Computed values

hexagonal titanium monosulphide (TiS) (P6̄m2, No. 187) (uniaxial [0001] strain of -1%) was studied in DFT-PBE (remark: doubtful), where its density of states within about 0.2 eV of the Fermi level equals 0.212 states/eV per atom.

Within DFT-PBE, orthorhombic Ti₂CuAl (Cmmm, No. 65) (uniaxial [100] strain of +2.4%) is found to have a density of states within about 0.2 eV of the Fermi level of 1.094 states/eV per atom, a mean Fermi velocity of 2.826 10⁵ m/s, an energy relative to the unstrained cell of 2.350 meV/atom and a uniaxial stress, positive in tension of 1.861 GPa.

Within rev-vdW-DF2, trigonal Ge₂Ti₂Te₅ (P3̄m1, No. 164) is found to have a density of states within about 0.2 eV of the Fermi level of 0.721 states/eV per atom.

orthorhombic NbW₆ (Fmmm, No. 69) (uniaxial [100] strain of -3%) was studied in DFT-PBEsol (remark: doubtful: the k-mesh, or the interpolation on it, may be too coarse), where its density of states within about 0.2 eV of the Fermi level equals 0.419 states/eV per atom.

tetragonal Ga₃N₂As (I4̄m2, No. 119) (biaxial ε∥ = -1.5%, (100) plane) was studied in AM05, where its density of states within about 0.2 eV of the Fermi level equals 0.076 states/eV per atom, its energy relative to the unstrained cell equals 4.492 meV/atom and its mean in-plane stress, positive in tension equals -3.486 GPa.

tetragonal CoNiZnSn (P4mm, No. 99) (biaxial ε∥ = +2.4%, (001) plane) was studied in DFT-PBE, where its density of states within about 0.2 eV of the Fermi level equals 0.582 states/eV per atom, its spin polarisation near the Fermi level equals 7.97 %, its largest spin moment on one atom equals 0.692 μB, its energy relative to the unstrained cell equals 8.537 meV/atom and its mean in-plane stress, positive in tension equals 3.836 GPa.

PbCuSe2 (P4/mmm) was studied in DFT-PBEsol, where its density of states within about 0.2 eV of the Fermi level equals 0.556 states/eV per atom and its mean Fermi velocity equals 5.472 10⁵ m/s.

hcp elemental magnesium (biaxially strained by +2% in the (0001) plane, cell otherwise fixed) was studied in DFT-PBEsol, where its density of states within about 0.2 eV of the Fermi level equals 0.424 states/eV per atom, its mean Fermi velocity equals 10.03 10⁵ m/s, its energy relative to the unstrained cell equals 4.823 meV/atom and its mean in-plane stress, positive in tension equals 1.645 GPa.

Within DFT-PBEsol, orthorhombic PdNi₂ (Immm, No. 71) is found to have a density of states within about 0.2 eV of the Fermi level of 1.626 states/eV per atom, a spin polarisation near the Fermi level of -80.62 % and a largest spin moment on one atom of 0.705 μB.

Within DFT (LDA), orthorhombic FePtPdNi (Pmmm, No. 47) (uniaxial [010] strain of +2%) is found to have a density of states within about 0.2 eV of the Fermi level of 0.936 states/eV per atom, a mean Fermi velocity of 2.951 10⁵ m/s, a spin polarisation near the Fermi level of -54.55 % and a largest spin moment on one atom of 3.130 μB.

Within PW91, orthorhombic Cu₆AlPb (Pmm2, No. 25) is found to have a density of states within about 0.2 eV of the Fermi level of 0.296 states/eV per atom.

cubic lutetium dihydride (biaxial ε∥ = -0.75%, (110) plane) was studied in DFT-PBEsol, where its density of states within about 0.2 eV of the Fermi level equals 0.191 states/eV per atom, its mean Fermi velocity equals 7.227 10⁵ m/s, its energy relative to the unstrained cell equals 0.761 meV/atom and its mean in-plane stress, positive in tension equals -1.635 GPa.

Within DFT-PBEsol, Pt5InAs (P4/mmm) (on the lattice of Pt5InSi) is found to have a density of states within about 0.2 eV of the Fermi level of 0.180 states/eV per atom.

Within SCAN, trigonal Cu₂PtNi (P3m1, No. 156) is found to have a density of states within about 0.2 eV of the Fermi level of 0.545 states/eV per atom, a mean Fermi velocity of 4.971 10⁵ m/s, a spin polarisation near the Fermi level of -39.70 % and a largest spin moment on one atom of 1.051 μB.

As measured, Fe0.5Ni0.5 (alloy, Fm-3m) has an ordered moment of 2.6 μB (for Fe, neutron diffraction and magnetometry). Within DFT-PBEsol, NiFe (Pm-3m) is found to have a density of states within about 0.2 eV of the Fermi level of 1.565 states/eV per atom, a spin polarisation near the Fermi level of -82.53 %, a largest spin moment on one atom of 2.683 μB and an energy relative to the P4/mmm structure of 162.1 meV/atom.

Within DFT (LDA), tetragonal SrCo₂As₂ (I4/mmm, No. 139) is found to have a density of states within about 0.2 eV of the Fermi level of 0.872 states/eV per atom, a spin polarisation near the Fermi level of 18.56 % and a largest spin moment on one atom of 0.301 μB.

orthorhombic WTi₃Si₄ (Pmm2, No. 25) (biaxial ε∥ = +0.5%, (010) plane) was studied in DFT-PBEsol, where its density of states within about 0.2 eV of the Fermi level equals 0.501 states/eV per atom, its energy relative to the unstrained cell equals 0.571 meV/atom and its mean in-plane stress, positive in tension equals 1.187 GPa.

Au2Cu (P63/mmc) was studied in PBE+D4, where its density of states within about 0.2 eV of the Fermi level equals 0.301 states/eV per atom.

CsLaBi (I4/mmm) was studied in DFT-PBE, where its density of states within about 0.2 eV of the Fermi level equals 0.635 states/eV per atom.

Within DFT-PBEsol, a two-dimensional (2D) nanosheet of HfZrSe₃Te (in-plane strain: -0.5%, biaxial) (remark: doubtful) is found to have a density of states within about 0.2 eV of the Fermi level of 0.152 states/eV per atom.

tetragonal RhCuAl₄ (I422, No. 97) (uniaxial [001] strain of -2%) was studied in DFT-PBE (remark: doubtful: the k-mesh, or the interpolation on it, may be too coarse), where its density of states within about 0.2 eV of the Fermi level equals 0.352 states/eV per atom.

Within DFT-PBEsol, rhombohedral Ga₂PSb (R3m, No. 160) (8 GPa) is found to have a density of states within about 0.2 eV of the Fermi level of 0.037 states/eV per atom.

tetragonal AuCuIn₄ (I422, No. 97) was studied in DFT-r2SCAN, where its density of states within about 0.2 eV of the Fermi level equals 0.378 states/eV per atom.

trigonal hafnium(IV) telluride (HfTe₂) (P3̄m1, No. 164) was studied in rev-vdW-DF2, where its density of states within about 0.2 eV of the Fermi level equals 0.234 states/eV per atom, its mean Fermi velocity equals 4.135 10⁵ m/s, its shear modulus (Hill average) equals 20.39 GPa, its Young's modulus (Hill average) equals 49.24 GPa, its elastic constant C11 equals 78.61 GPa and its elastic constant C12 equals 15.79 GPa.

A two-dimensional (2D) nanosheet of NbWTe₄ (uniaxial ε = +2% along the shortest lattice translation) was studied in DFT (LDA) (remark: doubtful: the average over energy may be far from the value at the Fermi level itself, and can even change the other way), where its density of states within about 0.2 eV of the Fermi level equals 0.689 states/eV per atom.

AlSi3 (P-6m2) was studied in DFT-PBE, where its density of states within about 0.2 eV of the Fermi level equals 0.387 states/eV per atom.

monoclinic Pb₂AsPS₆ (C2/m, No. 12) was studied in DFT-PBE, where its density of states within about 0.2 eV of the Fermi level equals 0.442 states/eV per atom.

CoCu (P-6m2) was studied in WC, where its density of states within about 0.2 eV of the Fermi level equals 1.023 states/eV per atom, its mean Fermi velocity equals 3.178 10⁵ m/s, its spin polarisation near the Fermi level equals -65.84 % and its largest spin moment on one atom equals 1.633 μB.

orthorhombic Zr₂TiNbC₂Si₂ (Pmm2, No. 25) (biaxially strained by +1.6% in the (010) plane, cell otherwise fixed) was studied in DFT-r2SCAN, where its density of states within about 0.2 eV of the Fermi level equals 0.493 states/eV per atom, its energy relative to the unstrained cell equals 7.691 meV/atom and its mean in-plane stress, positive in tension equals 4.886 GPa.

Within DFT-PBE, orthorhombic Si₃GeTa₂ (F222, No. 22) is found to have a density of states within about 0.2 eV of the Fermi level of 0.597 states/eV per atom.

Within DFT-PBEsol, monoclinic NaPdGa₈ (C2/m, No. 12) (remark: doubtful) is found to have a density of states within about 0.2 eV of the Fermi level of 0.296 states/eV per atom.

monoclinic Fe₂GaP (P2₁, No. 4) (biaxial ε∥ = +1.5%, (001) plane) was studied in DFT-PBEsol, where its density of states within about 0.2 eV of the Fermi level equals 0.790 states/eV per atom, its spin polarisation near the Fermi level equals -64.56 %, its largest spin moment on one atom equals 1.095 μB, its energy relative to the unstrained cell equals 3.735 meV/atom and its mean in-plane stress, positive in tension equals 3.782 GPa.